formula  system  theory  remark  result
free-standing (111) slab of polar orthorhombic (Pca21) HfO₂ with 5 cation layers  polar c axis, coverage of 1 NH₃ per 45 Å² on each face  r2SCAN+rVV10  not checked against measurements  average cation–NH₃ bond length for 1-fold coordinated NH₃ on the positive polar surface 2.33 Å; mean Bader charge on NH₃ bonded to 1 cation at the positive polar face 0.07 e; average bond length of 2-fold coordinated O at the positive polar surface 2.04 Å; mean Bader partial charge on oxygen atoms bridging 2 cations at the face toward which the polarization points -1.32 e; average bond length of 3-fold coordinated O at the positive polar surface 2.13 Å; mean Bader partial charge on oxygen atoms bridging 3 cations at the face toward which the polarization points -1.33 e
free-standing (111) slab of polar orthorhombic (Pca21) Hf₀.₅Zr₀.₅O₂ with 5 cation layers  polar axis along c, alternating Hf and Zr planes, 3 NH₃ adsorbed per 45 Å² surface cell on each side  r2SCAN+rVV10  not checked against measurements  average cation–NH₃ bond length for 1-fold coordinated NH₃ on the positive polar surface 2.41 Å; mean Bader charge on NH₃ bonded to 1 cation at the positive polar face 0.02 e; average bond length of 2-fold coordinated O at the positive polar surface 2.06 Å; mean Bader partial charge on oxygen atoms bridging 2 cations at the face toward which the polarization points -1.31 e; average bond length of 3-fold coordinated O at the positive polar surface 2.13 Å; mean Bader partial charge on oxygen atoms bridging 3 cations at the face toward which the polarization points -1.33 e
anatase TiO₂ (101) (bulk I41/amd, free-standing slab, 4 cation layers)  cell: 2×1, cell area: 39 Å², NH₃ uptake: 1 per face per cell  r2SCAN+rVV10  not checked against measurements; sensitive to the arrangement of H  average cation–NH₃ bond length for NH₃ coordinated to 1 cation on the lower-vacuum-level face 2.28 Å; mean Bader charge on NH₃ coordinated to 1 cation on the lower-vacuum-level side 0.09 e; mean bond length of oxygen with 2 cation neighbours on the face of lower vacuum level E_vac 1.85 Å; mean Bader charge on O atoms coordinated by 2 cations on the lower-vacuum-level face -1.09 e; mean bond length of oxygen with 3 cation neighbours on the face of lower vacuum level E_vac 1.97 Å; mean Bader charge on O atoms coordinated by 3 cations on the lower-vacuum-level face -1.20 e